Simulation summary

At the r2SCAN+rVV10 level, a zero-bias MIM junction of FE HfO2(111) (Pca2_1) with Ru(0001) on both sides (6 cation planes thick, hcp Ru strained to fit the film, abrupt single-domain model, polarization counted from cubic fluorite, with 1/2 O removed and 1/2 F added for each outermost cation at its top interface, polarized away from the top interface) (remark: not checked against measurements; includes any change in the interface's reconstruction) shows an energy change from the stoichiometric interface (relative to O2 and F2 at 0 K, uncorrected) of -0.10 eV per O replaced.